Relaxed structures from a DFT study of a free-standing (111) film of 5 cation layers cut from non-polar orthorhombic (Pbcn) HfO2; indexed on a 4.9 × 5.7 × 5.2 Å cell, bare

They can include metastable forms, forms that only their symmetry keeps from distorting, and reference structures, such as a clean host or a free molecule. Many lattices were held, and may come from another functional. Learned potentials proposed many of the starting structures, and made any amorphous part.

A film (20 Hf and 40 O atoms), relaxed in r2SCAN+rVV10:
60
Lattice="7.1478 0 0 -3.3584 6.7313 0 0 0 27.4" pbc="T T F"
O 0.632 2.338 6.985
O 2.924 0.464 7.236
O 4.877 2.993 7.196
O 3.043 6.332 7.472
Hf 1.011 0.636 7.898
Hf 4.648 1.019 7.963
Hf -0.457 3.543 8.16
Hf 3.428 4.285 8.218
O 1.398 4.317 8.627
O -1.868 5.184 8.563
O -0.662 1.751 9.089
O 3.607 2.464 9.225
O 4.352 0.053 9.722
O 1.511 0.712 9.931
O 3.297 5.042 10.139
O -0.486 3.99 10.363
Hf 1.321 5.021 10.671
Hf -1.982 5.469 10.789
Hf 3.3 1.465 10.961
Hf -0.037 1.9 11.078
O 1.802 2.924 11.386
O 5.163 1.826 11.629
O -0.233 6.207 11.806
O 0.35 0.176 12.069
O 4.689 4.431 12.495
O 1.914 5.171 12.733
O -0.141 2.844 12.995
O 3.211 1.733 13.195
Hf 5.058 2.735 13.561
Hf 1.733 3.217 13.62
Hf 3.698 5.882 13.78
Hf 0.373 6.364 13.839
O 5.578 0.634 14.205
O -1.576 6.255 14.404
O 3.517 3.928 14.666
O 0.742 4.667 14.904
O 1.291 2.191 15.33
O 5.664 2.891 15.593
O 3.627 0.541 15.77
O 3.629 6.175 16.014
Hf 1.678 0.467 16.322
Hf 5.489 0.902 16.438
Hf 0.265 3.63 16.611
Hf 4.11 4.078 16.729
O -1.232 5.108 17.036
O 2.134 4.058 17.261
O 0.13 1.655 17.469
O 4.437 2.315 17.678
O 1.824 6.636 18.174
O 2.304 0.617 18.311
O 0.151 3.915 18.837
O 4.033 4.782 18.773
Hf 2.003 4.815 19.182
Hf -1.26 5.556 19.24
Hf 4.141 1.349 19.437
Hf 0.631 1.732 19.502
O 2.388 2.767 19.927
O 5.866 1.904 20.164
O 0.554 6.106 20.204
O 1.01 0.03 20.415
